Simulation summary

- alpha-Al2O3, vacancy–Mg defect pair (VO–MgAl), net magnetization 0 μB (q = +1), 1 μB (q = 0): DFT-HSE06 (remark: such barriers missed their lab check, and real ones can be far lower) Marcus capture barrier (electron capture at charge +1) 1.09 eV, classical capture barrier from the configuration-coordinate curves (hole capture at charge 0) 1.00 eV, Marcus capture barrier (hole capture at charge 0) 0.88 eV
- ZrSiO4 [I41/amd], La on Zr's site next to interstitial H, charge +2, spin 1, about C1 symmetry, nucleus: La with 8 O at 2.32 to 2.48 Å and 1 H at 2.67 Å, part of the defect, 4.73 Å from the atom with the most spin: DD-PBE0 on HSE06 geometries (remark: the defect's images may have set the spin's place) net spin on the atom (in its Voronoi cell) 0.011 electrons